Calculated properties

r2SCAN+rVV10 gives an unsupported 8-cation-layer ZrO2 (100) slab cleaved from the tetragonal P42/nmc phase (hkl in the 3.6 × 3.6 × 5.2 Å cell setting, 1 HCl/37 Å² adsorbed on each face) (remark: not checked against measurements; sensitive to the arrangement of H) a magnitude of the difference between its faces' vacuum levels of 0.01 eV.

r2SCAN on r2SCAN+rVV10 geometries predicts that a freestanding (001)-oriented monoclinic HfO2 (P21/c) thin film with a thickness of 4 cation layers (double-sided H2O adsorption, 2 per side per 26 Å² cell) (remark: not checked against measurements; sensitive to the arrangement of H) has a magnitude of the difference between its faces' vacuum levels of 0.01 eV.